Computed values

According to r²SCAN with HSE06 band edges, Ni on Li's site in RbLiMoO4 (Cc) (in the growth that favours it most) has a defect formation energy with E_F halfway between the VBM and CBM of 0.57 eV. At the r²SCAN+rVV10 level, Nb3SeICl6 (P3m1) shows an energy of exfoliation of 16.0 meV/Å^2, an energy cost per atom of exfoliating a layer of 61 meV/atom, an electrostatic potential step across the monolayer of 0.88 eV, a layer height h from lowest to highest nucleus of 3.70 Å and a layer strain upon isolation from the bulk of 0.0 %.